Q: What does PBEsol ΔSCF on r2SCAN+rVV10 geometries give for a Ni atom (in C3NiO3; bonded to 3 C, and to Si and 2 Ni of the surface) of reacted Ni(CO)4 (split into C3NiO3 (on Ni and Si) and CO (on Ni)) on clean (010)-oriented NiSi surface (Pnma convention, b shorter than a and c) (coverage 0.89 per nm²) (remark: not checked against measurements; the thin slab distorts; the surface is metastable, as it has a lower form; other products may be lower; less sure for a transition metal in a compound)?
A: The ΔBE(Ni 2p3/2) vs. Ni bonded to 4 C in gas-phase Ni(CO)4, after adding the work function Φ of the adsorbate-free surface is -2.90 eV.